DFT results

compound	symmetry	system	method	remark	result
an extra Mg atom in organosilicate glass (SiCOH) with two methyl groups to three Si	-	charge +2, Fermi level at mid-gap, mean over cells' lowest sites	HSE06 on r²SCAN geometries	not checked against measurements; the glass is a bond-switching model	solution energy relative to an isolated Mg atom -1.44 eV
gaseous SeH⁻	-	singlet, anion of: selenium monohydride	ωB97X-D3(BJ)	-	E_ZPE 0.150 eV; harmonic frequency 2418 cm-1
ruthenium (0001) bearing a complete H adlayer in the fcc positions	-	surface Ru atom (bonded to 2 H and 9 Ru; level with the adsorbate-free surface's top heavy atom) beside reacted Sn(NMe2)4 (split into C6H18N3Sn (on Ru) and C2H7N (with H from the slab, with no bond to the surface)), coverage 0.99 × 10¹⁴ cm⁻²	r²SCAN ΔSCF on r²SCAN+rVV10 geometries	its lab check passed, but had no case like this; other products may be lower	Fermi-referenced Ru 3d5/2 XPS binding energy calibrated to a single measured peak 279.70 eV; Ru 3d5/2 relative binding energy (substrate line set to zero) -0.30 eV; Ru 3d5/2 core-level shift excluding final-state screening, relative to the same line of the substrate -0.22 eV; final-state component of the Ru 3d5/2 CLS (referenced to the substrate line) -0.08 eV
Si-I	-	RTA, 300 K	r²SCAN + Boltzmann transport (3- and 4-phonon and isotope scattering)	-	phonon MFP at 10% thermal conductivity accumulation 50 nm; phonon MFP at 50% thermal conductivity accumulation 420 nm; phonon MFP at 90% thermal conductivity accumulation 14000 nm
amorphous SiO2 film surface with an areal OH density of 4.1/nm²	-	reaction C2H3O2* + H2 → AcOH + H* at a full inhibitor layer of acetic acid (bound by AcOH + OH* → C2H3O2* + H2O; 3.4 per nm²), at a gas pressure of 10 Pa, in a 1.45 nm² simulation cell	transition-state theory on rev-vdW-DF2//r²SCAN+rVV10	r2SCAN+rVV10 missed its lab check on layers' densities and losses; one patch of a glass that a learned potential made; the loss may only thin the layer; the slab has a lower form	log10 of the net turnover frequency in s⁻¹ at 150 °C, neglecting competing reactions -17.5; log10 of the net turnover frequency in s⁻¹ at 250 °C, neglecting competing reactions -13.8; log10 of the net turnover frequency in s⁻¹ at 350 °C, neglecting competing reactions -11.2; log10 of the net turnover frequency in s⁻¹ at 450 °C, neglecting competing reactions -9.4
3C-GaP	-	F incorporated on the P sublattice, uncharged, F shifted off its lattice site, akin to an interstitial next to a vacancy, 1E20 defects per cm³, temperature 300 K, relaxation-time approx.	HSE06 (partly with r²SCAN force constants) + T-matrix and Boltzmann transport	the same calculation in r2SCAN missed its lab check	vibrational frequency below which modes carry 50% of the phonon heat flux 1.2 THz; phonon MFP at 50% thermal conductivity accumulation 720 nm
ordered Hf0.5Zr0.5O2	Pc, #7	vacancy on the Zr sublattice, total magnetic moment 1 μB for q = -3 and 0 μB for q = -4, metastable configuration at q = -4	HISS + one-dimensional multiphonon theory with HSE06 coupling	one charge is never the lowest (negative U); the host also self-traps holes; from an extrapolated curve; near or past the s-wave limit, so it only shows fast capture; depends on where the coupling is taken; such values missed their lab check badly, and real capture can be far faster	hole capture cross section by direct multiphonon emission at 300 K for the defect in charge state -4 1.2e-14 cm²
HCl-adsorbed a-Al2O3 (14.4 HCl/nm², initially bare surface)	-	removal of one surface atom as H2O(g), 1.11 nm^2 surface supercell	HSE06//r²SCAN+rVV10	not checked against measurements; a rebuilt layer, which a real surface needn't reach; an upper bound; one patch of a glass that a learned potential made	minimum removal energy over the sites sampled, any ligands coming from the surface 1.01 eV
HfSiO4	I41/amd, #141	Si-on-Hf antisite, charge +2, spin 1, about C1 symmetry, nucleus: Hf with 8 O at 2.05 to 2.56 Å, 4.07 Å from the atom with the most spin	r²SCAN on HSE06 geometries	a lower, rearranged state exists	Voronoi atomic spin population ρ -0.011 electrons
SiMe2(NMe2)2 adsorbed on bare Cu2O(111)	-	coverage 0.81 per nm², intact	r²SCAN+rVV10	the surface is metastable, as it has a lower form	deformation energy of the surface 0.57 eV; deformation energy of the adsorbate 0.55 eV; interaction energy of the strained adsorbate and surface in the distortion/interaction analysis -3.03 eV; ΔEc,nl on adsorption (nonlocal dispersion term) -0.67 eV
Fe-for-Al substitution at the (11-20) 180° domain wall of wurtzite-structure AlN	-	armchair inversion domain wall, charge state q = 0, areal defect density 1/(107 Å²), flat-wall motion	LDA on r²SCAN+rVV10 geometries	not checked against measurements	easier-direction activation barrier for a domain-wall step across the defect 1.854 eV; migration barrier for the domain-wall step through the defect, harder direction 1.854 eV; overall activation energy for the domain wall to cross the defect, easier direction 2.018 eV; Ea for domain-wall motion past the defect (overall, hard direction) 2.027 eV; Eb of the pristine domain wall (same wall area) 1.946 eV
Au on W's site in amorphous WN	-	mean over sites	RPBE on r²SCAN geometries	not checked against measurements; a learned potential made the glass; some hops differ from the host atom's; only 2 sites gave a value; sites were chosen for an easy hop of the host's atom	defect-pair binding energy with a neighbouring V_W (positive: attractive, negative: repulsive) -0.44 eV